Relaxed structures from a DFT study of these cases:
- an O vacancy with added H near the interface of amorphous La2O3 on amorphous HfO2
- an O vacancy near the interface of amorphous La2O3 on amorphous HfO2

They can include metastable forms and reference structures, such as a clean host or a free molecule. Learned potentials proposed many of the starting structures, and made any amorphous part.

A periodic cell (HHf40La36O133, charge -1), relaxed in r2SCAN:
210
Lattice="11 0 0 0 11 0 0 0 24.8596" pbc="T T T"
La 1.967 9.195 0.091
La 1.236 4.751 0.297
O 4.438 6.18 0.313
O 8.278 2.199 0.371
Hf 9.676 7.143 0.359
O 0.593 7.383 0.89
La 7.619 10.572 0.916
O 0.715 10.866 0.862
La 4.391 1.959 1.102
O 8.861 8.552 1.447
O 0.336 3.071 1.498
La 7.576 4.373 1.483
O 5.911 8.572 1.601
O 9.487 5.66 1.738
O 2.903 8.607 2.054
O 6.03 0.608 2.27
O 3.85 3.808 2.398
La 4.093 6.029 2.883
La 0.794 0.802 2.964
O 3.276 0.861 3.108
O 6.419 5.732 3.077
La 4.582 9.802 3.235
O 9.528 0.164 3.404
La 7.729 7.722 3.426
La 0.866 7.961 3.369
O 8.177 3.463 3.545
La 10.616 4.291 3.659
O 1.627 5.841 3.724
La 7.595 1.222 4.023
O 0.996 2.603 4.51
La 3.494 2.788 4.533
O 9.778 7.851 4.458
O 6.646 9.443 4.521
O 1.174 10.039 4.478
O 3.942 8.125 4.932
O 4.331 4.935 5.084
O 5.791 2.242 5.279
La 6.665 4.485 5.335
La 9.934 10.086 5.688
O 7.366 6.663 5.82
O 10.008 4.382 5.862
O 8.556 0.945 6.199
La 2.712 10.478 6.258
La 2.669 6.39 6.356
O 0.737 7.665 6.464
La 5.719 8.217 6.55
La 9.648 6.584 6.619
O 2.847 1.913 6.731
La 0.476 2.62 6.866
O 5.133 10.432 7.139
O 0.644 10.834 7.188
La 6.624 1.215 7.436
O 1.688 4.533 7.622
O 9.147 8.841 7.588
O 3.147 8.655 7.803
O 6.58 3.552 7.889
O 4.356 5.802 7.921
La 3.941 3.486 8.228
La 0.724 8.799 8.537
O 9.639 6.192 8.983
O 5.992 8.052 9.133
O 0.436 2.333 9.211
La 4.451 9.905 9.412
O 7.476 0.165 9.458
O 4.471 1.357 9.484
La 7.772 4.855 9.571
La 8.16 8.903 9.652
La 0.578 4.912 9.901
La 4.016 6.523 10.04
O 1.747 7.035 10.002
O 2.191 10.235 9.979
La 9.646 1.029 10.197
O 10.317 9.684 10.334
O 2.869 3.906 10.352
La 2.11 1.425 10.511
O 9.303 3.477 10.47
O 5.953 4.216 10.937
La 5.919 1.868 11.349
O 3.955 8.5 11.569
La 1.325 8.856 11.772
O 8.016 5.612 12.008
O 8.231 1.38 12.11
O 0.087 1.346 12.161
O 3.682 1.441 12.304
O 7.714 9.582 12.291
O 0.876 4.661 12.399
O 4.315 5.781 12.422
O 10.768 7.146 12.359
La 9.624 3.392 12.814
Hf 6.244 5.029 12.824
La 3.088 3.73 12.902
La 8.62 7.634 13.132
O 1.957 10.607 13.333
H 7.283 3.387 13.435
Hf 4.21 7.644 13.35
Hf 8.008 0.075 13.573
O 5.973 0.755 13.566
O 6.202 7.14 13.647
O 2.205 7.489 13.585
Hf 0.721 6.183 13.8
Hf 3.814 0.332 14.012
Hf 0.351 0.601 14.081
O 9.809 9.94 14.146
O 4.385 9.408 14.425
O 9.548 1.591 14.472
O 1.323 2.298 14.58
O 5.486 4.588 14.747
O 10.591 4.586 14.734
Hf 6.152 2.535 14.852
O 2.394 5.012 14.89
O 7.95 5.917 14.941
O 4.1 2.066 14.987
O 10.34 7.279 15.019
O 4.399 7.054 15.499
O 7.631 8.882 15.494
O 7.482 0.758 15.611
Hf 6.485 7.057 15.745
O 2.721 10.9 15.927
O 8.09 3.365 16.046
Hf 1.105 3.703 15.96
Hf 9.704 8.932 16.06
O 10.975 0.105 16.183
Hf 4.098 4.903 16.182
Hf 9.407 5.432 16.206
O 5.114 0.05 16.447
Hf 3.935 9.094 16.424
Hf 9.245 1.47 16.583
O 5.386 3.024 16.869
O 2.865 3.426 16.9
O 0.432 5.665 16.901
Hf 6.826 10.257 16.998
O 8.839 7.201 17.141
Hf 3.759 1.54 17.173
O 10.669 2.916 17.17
O 2.21 8.383 17.192
O 5.729 8.442 17.219
O 5.926 5.597 17.292
O 8.814 10.475 17.425
Hf 1.432 10.38 17.539
O 3.35 6.06 17.685
O 10.841 8.999 17.73
Hf 7.093 3.64 17.815
O 1.842 1.384 18.073
O 8.722 4.885 18.088
O 7.927 1.829 18.184
Hf 1.427 6.622 18.317
O 3.487 10.319 18.266
O 1.418 4.541 19.036
Hf 4.858 6.277 19.009
O 6.239 10.328 18.963
O 4.603 1.699 19.143
O 10.132 1.067 19.226
Hf 0.565 2.655 19.173
Hf 8.889 6.544 19.194
O 8.473 8.533 19.245
Hf 9.852 10.034 19.328
O 0.944 10.293 19.565
O 6.858 6.545 19.705
O 10.861 6.989 19.665
O 7.01 3.42 19.838
O 4.442 4.581 19.866
Hf 4.47 10.8 19.939
O 2.713 6.672 20.126
O 4.786 7.985 20.101
Hf 6.696 8.668 20.173
Hf 8.44 1.883 20.345
O 9.928 3.35 20.312
O 1.718 2.633 20.848
Hf 5.257 2.855 20.788
Hf 2.429 4.699 20.844
O 8.45 10.761 20.79
O 3.164 9.676 21.187
O 9.076 5.892 21.317
O 10.338 9.145 21.258
O 5.751 10 21.415
O 0.646 5.243 21.524
Hf 1.228 9.969 21.478
O 6.712 1.706 21.645
O 4.122 1.081 21.659
O 7.57 7.981 21.837
Hf 10.816 7.054 21.949
Hf 3.606 7.663 21.859
O 3.733 3.525 22.04
Hf 10.107 4.067 22.272
O 6.124 4.261 22.3
O 9.099 2.215 22.411
O 1.538 8.147 22.444
Hf 7.355 5.97 22.496
Hf 8.582 9.599 22.542
O 2.978 5.864 22.632
O 1.082 0.471 22.683
O 5.374 6.703 22.692
Hf 2.486 2.034 22.82
Hf 4.996 10.73 23.131
O 0.658 3.164 23.361
O 8.396 4.415 23.425
O 9.73 8.126 23.398
Hf 7.262 2.589 23.489
Hf 4.52 4.79 23.622
O 10.61 5.774 23.682
O 4.116 8.838 23.665
O 6.696 9.462 23.854
O 9.079 10.78 23.971
O 3.359 0.592 24.127
O 6.057 1.01 24.202
O 3.086 3.408 24.389
O 7.427 6.649 24.449
La 10.483 1.482 24.576
Hf 5.694 7.766 24.663
O 5.867 3.651 24.765

A periodic cell (HHf40La36O133, charge -1), relaxed in r2SCAN:
210
Lattice="11 0 0 0 11 0 0 0 24.8596" pbc="T T T"
La 1.952 9.191 0.094
La 1.227 4.759 0.304
O 4.428 6.176 0.314
O 8.275 2.199 0.366
Hf 9.67 7.139 0.364
O 0.584 7.381 0.899
La 7.617 10.566 0.914
O 0.702 10.866 0.855
La 4.395 1.954 1.106
O 8.844 8.544 1.445
O 0.341 3.064 1.494
La 7.561 4.368 1.488
O 5.9 8.563 1.606
O 9.487 5.64 1.723
O 2.891 8.623 2.054
O 6.03 0.592 2.267
O 3.915 3.794 2.416
La 4.104 6.025 2.902
La 0.803 0.786 2.965
O 3.278 0.861 3.095
O 6.43 5.731 3.083
La 4.579 9.797 3.239
O 9.539 0.148 3.412
La 7.728 7.723 3.435
La 0.89 7.946 3.397
O 8.172 3.441 3.534
La 10.613 4.274 3.643
O 1.632 5.806 3.677
La 7.598 1.196 4.025
O 1.001 2.592 4.502
La 3.502 2.778 4.537
O 9.784 7.842 4.451
O 6.644 9.441 4.527
O 1.197 10.039 4.492
O 3.955 8.072 4.898
O 4.341 4.917 5.106
O 5.79 2.209 5.271
La 6.682 4.457 5.332
La 9.952 10.08 5.698
O 9.991 4.366 5.845
O 7.371 6.643 5.826
O 8.565 0.929 6.202
La 2.724 10.479 6.28
La 2.684 6.372 6.376
O 0.751 7.648 6.435
La 9.657 6.571 6.606
La 5.712 8.185 6.552
O 2.851 1.904 6.745
La 0.472 2.626 6.852
O 5.138 10.399 7.142
O 0.662 10.819 7.214
La 6.624 1.18 7.436
O 1.676 4.527 7.6
O 9.176 8.817 7.576
O 6.579 3.54 7.834
O 3.163 8.625 7.787
O 4.354 5.787 7.948
La 3.97 3.478 8.225
La 0.746 8.759 8.533
O 9.609 6.174 8.973
O 6.008 8.023 9.126
O 0.411 2.341 9.192
O 7.479 0.104 9.433
La 4.49 9.857 9.428
O 4.494 1.343 9.455
La 7.735 4.835 9.516
La 8.187 8.857 9.641
La 0.541 4.88 9.9
O 1.73 6.993 10
O 2.222 10.181 9.969
La 3.998 6.454 10.088
La 9.649 1.004 10.175
O 2.812 3.869 10.335
O 10.34 9.658 10.317
La 2.122 1.386 10.408
O 9.209 3.419 10.444
O 5.811 4.294 10.799
La 5.926 1.836 11.373
O 3.953 8.432 11.584
La 1.312 8.851 11.775
O 7.984 5.532 12.005
O 0.121 1.31 12.122
O 8.256 1.282 12.078
O 3.659 1.365 12.264
O 7.696 9.517 12.29
O 0.817 4.689 12.376
O 10.73 7.168 12.36
O 4.195 5.71 12.527
Hf 6.167 4.942 12.685
La 9.428 3.393 12.81
La 2.942 3.632 12.837
La 8.566 7.579 13.127
Hf 4.175 7.596 13.379
O 1.94 10.561 13.372
O 5.949 0.692 13.547
Hf 8.002 0.025 13.56
O 2.161 7.494 13.618
O 6.18 7.112 13.673
Hf 0.684 6.178 13.775
Hf 3.789 0.318 14.001
Hf 0.33 0.603 14.031
O 9.798 9.923 14.138
O 4.362 9.39 14.442
O 9.536 1.582 14.457
O 1.329 2.274 14.573
O 10.576 4.572 14.73
Hf 6.165 2.44 14.813
O 5.745 4.62 14.826
O 2.436 4.966 14.875
O 4.095 2.078 14.962
O 7.891 5.884 15.041
O 10.281 7.248 15.016
H 6.692 4.922 15.065
O 4.389 7.044 15.531
O 7.619 8.907 15.502
O 7.477 0.752 15.59
Hf 6.457 7.147 15.771
Hf 1.099 3.69 15.932
O 2.723 10.905 15.944
O 8.091 3.349 16.036
Hf 9.703 8.94 16.054
O 10.97 0.102 16.169
Hf 4.082 4.886 16.202
Hf 9.44 5.443 16.234
Hf 3.916 9.123 16.438
O 5.115 0.082 16.451
Hf 9.249 1.473 16.56
O 5.366 3.05 16.861
O 2.846 3.425 16.915
O 0.458 5.667 16.885
Hf 6.822 10.296 17.021
Hf 3.752 1.549 17.176
O 10.663 2.924 17.16
O 8.861 7.216 17.16
O 2.219 8.377 17.224
O 5.715 8.485 17.239
O 5.919 5.617 17.286
O 8.818 10.476 17.416
Hf 1.418 10.395 17.54
O 3.344 6.005 17.677
O 10.841 9.007 17.724
Hf 7.089 3.626 17.803
O 1.827 1.388 18.073
O 8.714 4.888 18.09
O 7.903 1.805 18.162
Hf 1.422 6.625 18.327
O 3.481 10.338 18.272
O 1.404 4.547 19.041
Hf 4.854 6.273 19.012
O 6.235 10.35 18.98
O 4.594 1.71 19.143
O 10.12 1.071 19.22
Hf 0.557 2.664 19.171
Hf 8.877 6.55 19.199
O 8.461 8.541 19.248
Hf 9.844 10.038 19.326
O 0.933 10.3 19.567
O 6.846 6.548 19.705
O 10.854 6.991 19.658
O 7.008 3.412 19.827
O 4.44 4.585 19.873
Hf 4.461 10.812 19.947
O 2.716 6.67 20.108
O 4.778 7.988 20.098
Hf 6.685 8.674 20.178
Hf 8.434 1.883 20.343
O 9.92 3.354 20.307
O 1.71 2.638 20.846
Hf 5.255 2.859 20.791
Hf 2.423 4.7 20.846
O 8.446 10.762 20.791
O 3.156 9.68 21.186
O 9.07 5.897 21.317
O 10.331 9.143 21.257
O 5.739 9.999 21.421
O 0.64 5.249 21.523
Hf 1.22 9.971 21.478
O 6.707 1.706 21.642
O 4.118 1.086 21.661
O 7.563 7.982 21.836
Hf 3.604 7.668 21.861
O 3.726 3.525 22.043
Hf 10.808 7.056 21.954
Hf 10.103 4.068 22.269
O 6.119 4.264 22.292
O 9.095 2.215 22.402
O 1.534 8.146 22.438
Hf 7.348 5.97 22.498
Hf 8.579 9.599 22.543
O 2.974 5.867 22.622
O 1.075 0.475 22.68
O 5.368 6.706 22.691
Hf 2.479 2.038 22.825
Hf 4.987 10.73 23.137
O 0.654 3.168 23.359
O 8.393 4.414 23.419
O 9.726 8.129 23.404
Hf 7.26 2.587 23.487
Hf 4.513 4.79 23.623
O 10.605 5.777 23.68
O 4.106 8.835 23.666
O 6.687 9.459 23.857
O 9.071 10.786 23.966
O 3.35 0.595 24.125
O 6.054 1.008 24.201
O 3.08 3.414 24.395
O 7.418 6.645 24.448
La 10.479 1.485 24.577
Hf 5.686 7.763 24.667
O 5.865 3.65 24.753

A periodic cell (HHf40La36O133, charge -1), relaxed in r2SCAN:
210
Lattice="11 0 0 0 11 0 0 0 24.8596" pbc="T T T"
La 1.934 9.22 0.081
La 1.225 4.781 0.256
O 4.424 6.17 0.32
O 8.265 2.199 0.36
Hf 9.654 7.149 0.361
O 0.571 7.394 0.892
La 7.597 10.579 0.899
O 0.681 10.883 0.878
La 4.403 1.956 1.097
O 8.84 8.564 1.444
O 0.34 3.096 1.489
La 7.546 4.357 1.503
O 5.889 8.561 1.607
O 9.456 5.662 1.732
O 2.877 8.669 2.052
O 6.049 0.615 2.287
O 3.996 3.797 2.429
La 4.126 6.034 2.899
La 0.827 0.814 2.981
O 3.296 0.878 3.096
O 6.451 5.747 3.103
La 4.586 9.807 3.239
La 7.749 7.741 3.442
La 0.9 7.985 3.388
O 9.586 0.184 3.504
O 8.171 3.433 3.548
La 10.63 4.307 3.616
O 1.656 5.853 3.668
La 7.6 1.179 4.078
O 1.045 2.646 4.491
La 3.552 2.788 4.533
O 9.808 7.866 4.461
O 6.682 9.487 4.528
O 1.24 10.077 4.535
O 4.017 8.092 4.902
O 4.362 4.925 5.113
O 5.828 2.22 5.343
La 6.713 4.481 5.339
La 9.993 10.107 5.73
O 10.014 4.402 5.828
O 7.402 6.668 5.832
O 8.599 0.952 6.284
La 2.754 10.544 6.32
La 2.734 6.427 6.365
O 0.775 7.689 6.454
La 9.687 6.596 6.618
La 5.769 8.236 6.569
O 2.872 1.944 6.743
La 0.518 2.711 6.829
O 5.203 10.445 7.192
O 0.671 10.872 7.286
La 6.682 1.213 7.52
O 1.724 4.592 7.577
O 9.163 8.829 7.583
O 3.2 8.691 7.788
O 6.599 3.564 7.881
O 4.406 5.835 7.924
La 4.012 3.532 8.185
La 0.817 8.77 8.543
O 9.649 6.214 9.006
O 6.044 8.044 9.147
O 0.512 2.462 9.186
O 4.525 1.388 9.477
La 4.525 9.882 9.471
O 7.59 0.07 9.56
La 7.792 4.821 9.568
La 8.262 8.776 9.664
La 0.657 4.952 9.921
La 9.873 0.988 10.003
O 1.82 7.018 9.988
O 2.253 10.252 9.985
La 4.12 6.457 10.105
O 2.918 3.93 10.323
O 10.382 9.643 10.317
La 2.22 1.473 10.436
O 9.164 3.282 10.445
O 5.893 4.384 10.87
H 7.85 0.394 11.164
La 5.871 1.996 11.419
O 3.977 8.464 11.588
La 1.369 8.845 11.773
O 8.173 0.994 11.913
O 8.089 5.496 12.026
O 0.061 1.317 12.086
O 3.646 1.427 12.297
O 10.787 7.153 12.337
O 7.638 9.45 12.344
O 0.875 4.663 12.378
O 4.26 5.753 12.488
La 9.524 3.352 12.773
Hf 6.264 4.994 12.829
La 3.079 3.725 12.963
La 8.62 7.545 13.12
O 1.922 10.587 13.348
Hf 4.205 7.605 13.382
O 5.929 0.715 13.554
O 2.188 7.485 13.61
O 6.198 7.117 13.662
Hf 7.924 10.914 13.663
Hf 0.711 6.163 13.786
Hf 3.786 0.309 14.008
Hf 0.296 0.587 14.014
O 9.783 9.88 14.143
O 9.427 1.497 14.352
O 4.358 9.391 14.444
O 1.236 2.278 14.569
O 5.411 4.534 14.716
O 10.554 4.559 14.705
Hf 6.14 2.515 14.806
O 2.35 5.01 14.912
O 7.902 5.866 14.919
O 4.063 2.038 14.98
O 10.297 7.233 15.014
O 7.587 8.946 15.436
O 4.405 7.04 15.522
O 7.427 0.744 15.629
Hf 6.495 7.064 15.755
O 2.704 10.883 15.934
O 8.087 3.338 16.014
Hf 1.067 3.689 15.954
Hf 9.662 8.904 16.043
O 10.938 0.12 16.144
Hf 4.09 4.877 16.189
Hf 9.375 5.414 16.174
Hf 3.919 9.078 16.438
O 5.086 0.031 16.469
Hf 9.212 1.458 16.535
O 5.362 3.016 16.872
O 2.832 3.402 16.886
O 0.384 5.649 16.904
Hf 6.798 10.26 17.03
O 8.716 7.2 17.082
Hf 3.733 1.527 17.165
O 10.635 2.888 17.163
O 2.182 8.367 17.185
O 5.73 8.438 17.237
O 5.914 5.582 17.287
O 8.799 10.473 17.415
Hf 1.399 10.37 17.511
O 3.33 6.048 17.69
O 10.804 8.986 17.696
Hf 7.078 3.616 17.79
O 1.81 1.364 18.072
O 8.693 4.883 18.061
O 7.94 1.813 18.168
Hf 1.405 6.605 18.308
O 3.453 10.298 18.275
O 1.398 4.527 19.031
Hf 4.843 6.262 19.005
O 6.211 10.337 18.982
O 4.565 1.69 19.143
Hf 0.539 2.64 19.169
Hf 8.854 6.531 19.181
O 8.44 8.519 19.223
O 10.126 1.042 19.285
Hf 9.829 10.014 19.317
O 0.921 10.245 19.543
O 10.825 6.985 19.642
O 6.838 6.529 19.72
O 6.979 3.394 19.81
O 4.413 4.576 19.871
Hf 4.434 10.793 19.94
O 2.68 6.666 20.131
O 4.764 7.971 20.099
Hf 6.671 8.664 20.175
Hf 8.418 1.869 20.339
O 9.895 3.354 20.294
O 1.69 2.626 20.847
Hf 5.232 2.847 20.78
Hf 2.403 4.691 20.842
O 8.407 10.734 20.778
O 3.136 9.668 21.191
O 9.051 5.893 21.299
O 10.308 9.139 21.251
O 5.714 9.986 21.419
O 0.618 5.245 21.514
Hf 1.2 9.964 21.465
O 6.69 1.702 21.642
O 4.096 1.076 21.662
O 7.546 7.98 21.836
Hf 10.786 7.054 21.939
Hf 3.576 7.655 21.856
O 3.708 3.519 22.041
Hf 10.084 4.062 22.252
O 6.102 4.258 22.283
O 9.084 2.206 22.396
O 1.508 8.146 22.436
Hf 7.331 5.967 22.483
Hf 8.56 9.599 22.539
O 2.946 5.856 22.643
O 1.065 0.461 22.684
O 5.346 6.697 22.691
Hf 2.466 2.028 22.823
Hf 4.97 10.721 23.132
O 0.641 3.168 23.349
O 8.378 4.411 23.4
O 9.709 8.128 23.397
Hf 7.247 2.589 23.478
Hf 4.504 4.786 23.616
O 10.584 5.778 23.672
O 4.091 8.831 23.669
O 6.673 9.46 23.856
O 9.064 10.787 23.962
O 3.335 0.585 24.131
O 6.039 1.005 24.2
O 3.073 3.406 24.398
O 7.405 6.646 24.437
La 10.467 1.494 24.579
O 5.861 3.651 24.747
Hf 5.673 7.76 24.663

A periodic cell (HHf40La36O133, charge -1), relaxed in r2SCAN:
210
Lattice="11 0 0 0 11 0 0 0 24.8596" pbc="T T T"
La 1.967 9.173 0.096
La 1.227 4.732 0.31
O 4.43 6.164 0.313
O 8.271 2.184 0.368
Hf 9.675 7.124 0.359
O 0.59 7.368 0.894
La 7.618 10.547 0.914
O 0.712 10.845 0.854
La 4.39 1.938 1.097
O 0.331 3.044 1.504
La 7.578 4.357 1.467
O 8.85 8.524 1.45
O 5.907 8.55 1.605
O 9.498 5.631 1.728
O 2.902 8.581 2.06
O 6.022 0.574 2.262
O 3.852 3.782 2.395
La 4.088 6.004 2.881
La 0.789 0.769 2.959
O 3.269 0.833 3.094
O 6.418 5.709 3.076
La 4.581 9.777 3.239
O 9.521 0.124 3.382
La 7.724 7.699 3.427
La 0.873 7.926 3.377
O 8.176 3.439 3.529
La 10.607 4.255 3.664
O 1.618 5.796 3.703
La 7.597 1.196 4.004
O 0.983 2.566 4.513
La 3.485 2.755 4.524
O 9.775 7.809 4.456
O 6.645 9.41 4.532
O 1.171 10.01 4.476
O 3.936 8.084 4.929
O 4.322 4.903 5.078
O 5.78 2.194 5.245
La 6.656 4.443 5.303
La 9.933 10.058 5.681
O 9.991 4.335 5.878
O 7.366 6.606 5.851
O 8.566 0.919 6.173
La 2.714 10.438 6.26
La 2.684 6.351 6.367
O 0.753 7.629 6.45
La 9.662 6.554 6.606
La 5.71 8.173 6.563
O 2.838 1.868 6.721
La 0.471 2.57 6.869
O 5.116 10.391 7.135
O 0.639 10.803 7.188
La 6.628 1.138 7.417
O 1.684 4.491 7.614
O 9.167 8.796 7.57
O 6.557 3.482 7.822
O 3.146 8.622 7.809
O 4.372 5.754 7.93
La 3.927 3.43 8.219
La 0.742 8.762 8.527
O 9.605 6.19 8.99
O 5.995 8.033 9.109
O 0.437 2.31 9.231
O 7.553 0.084 9.384
La 7.731 4.79 9.377
La 4.468 9.888 9.436
O 4.5 1.35 9.491
La 8.191 8.807 9.636
La 0.577 4.864 9.897
O 1.735 7.002 10.01
O 2.196 10.217 9.985
La 4.034 6.464 10.062
La 9.646 0.978 10.188
O 10.322 9.642 10.336
O 2.882 3.885 10.351
O 9.274 3.534 10.485
La 2.119 1.4 10.551
O 6.008 4.388 10.885
La 5.953 1.972 11.398
H 9.006 5.865 11.563
O 3.949 8.459 11.554
O 8.061 5.907 11.785
La 1.311 8.829 11.751
O 8.26 1.373 12.072
O 0.078 1.281 12.179
O 3.701 1.448 12.309
O 10.659 7.102 12.346
O 7.675 9.662 12.313
O 0.855 4.655 12.384
O 4.296 5.752 12.465
La 9.621 3.296 12.848
Hf 6.289 5.05 12.822
La 3.092 3.742 12.925
La 8.603 7.838 13.243
Hf 4.188 7.624 13.347
O 1.977 10.601 13.315
O 2.164 7.471 13.549
Hf 8.002 0.153 13.592
O 5.981 0.811 13.568
O 6.2 7.174 13.631
Hf 0.676 6.169 13.778
Hf 3.836 0.351 14.013
Hf 0.377 0.561 14.102
O 9.796 9.936 14.158
O 4.367 9.408 14.409
O 9.549 1.558 14.493
O 1.288 2.29 14.589
O 5.469 4.637 14.728
O 10.57 4.586 14.734
Hf 6.173 2.604 14.819
O 2.364 5.019 14.902
O 7.949 5.941 14.886
O 4.098 2.098 14.977
O 10.353 7.305 15.041
O 4.377 7.06 15.489
O 7.633 8.884 15.508
O 7.471 0.778 15.634
Hf 6.459 7.051 15.732
O 2.7 10.916 15.922
O 8.085 3.383 16.042
Hf 1.085 3.709 15.96
Hf 9.716 8.942 16.11
O 10.961 0.056 16.2
Hf 4.085 4.897 16.18
Hf 9.38 5.439 16.192
O 5.092 0.044 16.427
Hf 3.921 9.095 16.406
Hf 9.237 1.462 16.613
O 5.367 3.066 16.869
O 2.844 3.423 16.898
O 0.398 5.654 16.917
Hf 6.809 10.261 16.99
O 8.827 7.201 17.143
Hf 3.755 1.553 17.157
O 10.663 2.901 17.174
O 2.195 8.382 17.178
O 5.713 8.446 17.198
O 5.92 5.613 17.281
O 8.799 10.464 17.444
Hf 1.436 10.374 17.559
O 3.338 6.059 17.68
Hf 7.079 3.647 17.814
O 10.845 8.983 17.777
O 1.847 1.38 18.079
O 8.711 4.885 18.081
O 7.901 1.828 18.184
Hf 1.413 6.615 18.314
O 3.483 10.301 18.264
O 1.414 4.532 19.035
Hf 4.848 6.273 19.004
O 6.232 10.317 18.957
O 4.605 1.692 19.131
O 10.113 1.069 19.194
Hf 0.564 2.648 19.172
Hf 8.885 6.535 19.197
O 8.476 8.525 19.259
Hf 9.845 10.037 19.347
O 0.938 10.319 19.586
O 6.851 6.539 19.697
O 10.857 6.971 19.675
O 7.006 3.425 19.839
O 4.436 4.577 19.863
Hf 4.465 10.794 19.932
O 2.704 6.666 20.124
O 4.78 7.977 20.101
Hf 6.691 8.656 20.17
Hf 8.431 1.885 20.34
O 9.926 3.34 20.314
Hf 5.251 2.85 20.781
Hf 2.424 4.692 20.843
O 8.452 10.762 20.799
O 1.712 2.626 20.851
O 3.163 9.668 21.191
O 9.069 5.879 21.319
O 10.337 9.136 21.264
O 5.75 9.994 21.409
O 0.641 5.229 21.527
Hf 1.227 9.961 21.489
O 6.706 1.701 21.636
O 4.118 1.074 21.652
O 7.56 7.968 21.836
Hf 10.813 7.041 21.95
Hf 3.601 7.652 21.859
O 3.729 3.515 22.037
Hf 10.103 4.056 22.278
O 6.12 4.25 22.3
O 9.092 2.205 22.41
O 1.535 8.134 22.449
Hf 7.35 5.957 22.499
Hf 8.576 9.584 22.543
O 2.974 5.853 22.629
O 1.075 0.465 22.688
O 5.369 6.691 22.693
Hf 2.481 2.026 22.819
Hf 4.989 10.716 23.125
O 0.651 3.151 23.366
O 8.391 4.403 23.431
O 9.721 8.108 23.399
Hf 7.256 2.575 23.484
Hf 4.514 4.777 23.621
O 10.608 5.76 23.684
O 4.112 8.824 23.665
O 6.689 9.445 23.854
O 9.076 10.762 23.971
O 3.355 0.58 24.121
O 6.055 0.994 24.193
O 3.08 3.395 24.388
O 7.42 6.632 24.452
La 10.478 1.465 24.575
Hf 5.688 7.75 24.664
O 5.861 3.635 24.762
